DFT results

Calculations on Mn3CrP6Te2O24 (P1) with r2SCAN+U yield an effective mass of holes in a direction inclined at 2° to [101] of 16 m0.
With r2SCAN meta-GGA, we obtain for BCl14Zr6 (Cmce) an effective hole mass parallel to a of 2.2 m0 and a m*_h,∥c of 2.9 m0.
With r2SCAN+U, we obtain for MgNi2O4 (C2/m) a hole eff. mass (b direction) of 1.8 m0, an effective hole mass along a direction tilted 3° from the normal to the b–c plane of 1.8 m0 and a valence-band hole effective mass at an angle of 3° to c of 3.2 m0.
With r2SCAN+U+rVV10, we obtain for F6Hg3O2V (C2/m) an effective mass of holes at 19° to the ab-plane normal of 1.7 m0, a hole eff. mass (b direction) of 2.7 m0 and a hole mass 19° off the a-axis of 8.1 m0.
Calculations on CaO3V (C2/c) with r2SCAN+U yield a hole eff. mass (b direction) of 3.9 m0, a valence-band hole effective mass at an angle of 8° to c of 4.0 m0 and an effective hole mass along a direction tilted 8° from the normal to the b–c plane of 5.6 m0.
Calculations on NiOSSn (P-1) with r2SCAN meta-GGA yield an effective mass of holes in a direction inclined at 26° to [110] of 0.55 m0, an effective mass of holes in a direction inclined at 10° to [1−1−1] of 0.99 m0 and an effective mass of holes in a direction inclined at 16° to [01−1] of 3.8 m0.